crystal, space group, case, method, remark, highest Γ-point phonon frequency [cm-1]
orthorhombic F4Pd, "Fdd2, No. 43", +1.6% biaxial strain in the (001) plane, r2SCAN, without LO-TO splitting, 667